{"compound": "titanium monosilicide", "space_group": "Cmmm, No. 65", "system": "biaxially strained by +0.75% in the (001) plane", "method": "DFT (PBEsol)", "density of states N(E) averaged over approximately EF ± 0.2 eV [states/eV per atom]": 0.549, "total energy per atom referenced to zero strain [meV atom⁻¹]": 1.110, "mean biaxial stress (tension positive) [GPa]": 1.638}
{"compound": "Nb4AlTe8", "space_group": "F-43m", "method": "SevenNet-l3i5 (machine-learned potential)", "formation enthalpy [eV per atom]": -0.47}
{"compound": "ZrSbS2", "space_group": "Pmm2, No. 25", "method": "DFT (PBE)", "remark": "without LO-TO splitting", "highest-frequency Γ mode without LO–TO splitting [cm⁻¹]": 331}
{"compound": "ordered BaPd2P0.5As1.5", "space_group": "P4mm, No. 99", "method": "DFT (PBE)", "formation enthalpy [eV per atom]": -0.76}